Q: What does DFT-PBEsol give for Al₂GaAs₃ (P31m, trigonal)?
A: The electron effective mass is 0.10 m₀.

Task: estimate the MACE-MPA-0 (machine-learned potential) result for Zn₆ZrSc₂ (P6/mmm, hexagonal).
Answer: elastic constant C44 46.89 GPa, Poisson's ratio from the Hill-averaged bulk and shear moduli 0.224, isotropic aggregate VP 4.926 km/s, aggregate shear-wave velocity VS 2.938 km/s and Debye temperature derived from elastic moduli 373.6 K

Q: What does DFT-PBEsol give for Sc2TiGa (P4/mmm)?
A: The frequency of the lowest Γ-point optical mode (negative values denote imaginary frequencies) is 149.6 cm-1.

Task: estimate the DFT-PBEsol result for InCr₂ (I4/mmm, tetragonal).
Answer: bulk modulus B 176 GPa

Q: What does WC give for Pd₂BaGe (R3̄m, rhombohedral)?
A: The N(E) within ~0.2 eV of EF is 0.606 states/eV per atom.

Q: What does CHGNet 0.3.0 (machine-learned potential) give for RuVO₄ (Cmmm, orthorhombic) (remark: doubtful: it relaxed to a cell whose proportions differ from the given one's by over 8%)?
A: The bulk modulus B is 180 GPa.

As measured, Cd2GeO4 (amorphous) has an electron mass of 0.33 m_e.
Q: What does DFT-HSE06 give for cadmium orthogermanate (I4̄2m, tetragonal)?
A: The electron effective mass is 0.31 m₀.

Experiment gives AlAu2 (γ) a formation enthalpy of -104.7 kJ/mol.
Task: estimate the DFT-HSE06 result for AlAu₂ (I4/mcm, tetragonal) (remark: doubtful: it includes the strain energy of another functional's geometry).
Answer: E_form -0.23 eV atom⁻¹